Calculated properties

hydroxylated (001) face of monoclinic-phase HfO2 bearing 7.6 bridging OH groups per square nanometer, surface Hf atom (bonded to 7 O; 1.3 Å below the adsorbate-free surface's top heavy atom) beside reacted XeF2 (split into Xe (with no bond to the surface) and 2 × F (on Hf)), coverage = 0.95/nm2 by r²SCAN ΔSCF on r²SCAN+rVV10 geometries (remark: its lab check passed, but had no case like this; other products may be lower; less sure for a transition metal in a compound) => Hf 4f7/2 binding energy shift relative to the substrate peak 0.35 eV, Hf 4f7/2 BE shift from the substrate line (initial-state part only) 0.14 eV, final-state contribution to the Hf 4f7/2 core-level shift relative to the substrate peak 0.21 eV